Computed values

* GdOI (P4/nmm): r2SCAN+rVV10 area-normalized exfoliation energy 16.2 meV Å⁻²
* MnBrF (Pmmn): r2SCAN+rVV10 area-normalized exfoliation energy 13.4 meV Å⁻²
* Dy2GeI2 (R-3m): optB86b-vdW area-normalized exfoliation energy 17.0 meV Å⁻²
* 3R-niobium disulfide: optB86b-vdW area-normalized exfoliation energy 27.5 meV Å⁻²
* Zr2Te2BrCl (Pmn21): r2SCAN+rVV10 area-normalized exfoliation energy 16.5 meV Å⁻²
* zirconium monochloride (ZrCl) (R-3m): vdW-DF-cx area-normalized exfoliation energy 17.6 meV Å⁻²
* holmium tritelluride (HoTe3) (Cmcm): r2SCAN+rVV10 area-normalized exfoliation energy 23.0 meV Å⁻², exfoliation energy per unit area without the van der Waals term 6.4 meV Å⁻²
* gold monosulfide (AuS) (C2/m): r2SCAN+rVV10 area-normalized exfoliation energy 25.6 meV Å⁻², exfoliation energy per unit area without the van der Waals term 8.3 meV Å⁻²